[PBEsol on HSE06 geometries] rutile GeO2 (space group P42/mnm), Hg-for-Ge substitution, charge 0, spin 1, about D2h symmetry, nucleus: Ge with 6 O at 1.84 to 1.93 Å, 2.95 Å from the atom with the most spin, mean of 2 alike (remark: the isotropic part lacks core polarization): isotropic ⁷³Ge hyperfine constant = 4.45 MHz, b(⁷³Ge) (hyperfine tensor with A∥ = a + 2b) = -0.10 MHz
[HSE06] diamond-cubic Ge, substitutional Co impurity, at the measured lattice, charge 0, spin 1/2, about C3v symmetry, nucleus: Ge with 4 Ge at 2.44 to 2.45 Å, 6.17 Å from the atom with the most spin, mean of 3 alike (remark: may be spin-contaminated; the isotropic part lacks core polarization): isotropic ⁷³Ge hyperfine constant = -9.50 MHz, b(⁷³Ge) (hyperfine tensor with A∥ = a + 2b) = -0.44 MHz